First-principles data

Formula & Symmetry & Theory & Result \\
\hline
Fe4IrMnSi2 & P-4m2 & r²SCAN & unscreened intraband plasma energy 4.85 eV; minimum unscreened ħω_p over polarizations 4.26 eV; energy of the lowest plasmon mode 20.98 eV; total solar absorptance of an opaque surface 42 %; daylight transmission at 10 nm thickness 20 %; width of the photon-energy range with hyperbolic dispersion 0.00 eV \\
O5Sc4 & I4/m & r²SCAN & unscreened intraband plasma energy 4.23 eV; minimum unscreened ħω_p over polarizations 3.61 eV; energy of the lowest plasmon mode 2.62 eV; photon-energy span of the clear window above the plasmon 1.30 eV; quasi-static Q_LSPR (−ε_1/ε_2) at 633 nm 1.6; total solar absorptance of an opaque surface 41 % \\